Simulation summary

Within r2SCAN+U, Ni₂CoTeO₆ (R3) (calculated at 600 K) is found to have a median mean free path (MFP) of heat-conducting phonons of 26 nm, a median group velocity v_g of the heat carriers of 3.4 km/s and a median τ_ph (heat carriers) of 6.5 ps.

Within r2SCAN+rVV10, Cs₂NaScP₂ (Ibam) (calculated at 300 K) is found to have a median mean free path (MFP) of heat-conducting phonons of 16 nm, a median group velocity v_g of the heat carriers of 1.8 km/s and a median τ_ph (heat carriers) of 11 ps.

Within r²SCAN, SmBS3 (Pna21) (at 300 K) is found to have a median mean free path (MFP) of heat-conducting phonons of 24 nm, a median group velocity v_g of the heat carriers of 2.5 km/s and a median τ_ph (heat carriers) of 9.0 ps.

alpha-Cu3V2O8 (P-1) (at 300 K) was studied in r²SCAN, where its median mean free path (MFP) of heat-conducting phonons equals 10 nm, its median group velocity v_g of the heat carriers equals 2.4 km/s and its median τ_ph (heat carriers) equals 4.1 ps.

Within r²SCAN, SrMnPF (P4/nmm) (calculated at 300 K) is found to have a median mean free path (MFP) of heat-conducting phonons of 32 nm, a median group velocity v_g of the heat carriers of 2.5 km/s and a median τ_ph (heat carriers) of 11 ps.

Within r²SCAN, FePt₂O₆ (P-31m) (calculated at 600 K) is found to have a median mean free path (MFP) of heat-conducting phonons of 11 nm, a median group velocity v_g of the heat carriers of 2.4 km/s and a median τ_ph (heat carriers) of 4.3 ps.

Within r²SCAN, BiRhS (P2₁3) (calculated at 300 K) is found to have a median mean free path (MFP) of heat-conducting phonons of 380 nm, a median group velocity v_g of the heat carriers of 2.3 km/s and a median τ_ph (heat carriers) of 150 ps.

Mg₆CrS₈ (Fm-3m) (calculated at 300 K) was studied in r²SCAN, where its median mean free path (MFP) of heat-conducting phonons equals 13 nm, its median group velocity v_g of the heat carriers equals 3.0 km/s and its median τ_ph (heat carriers) equals 3.8 ps.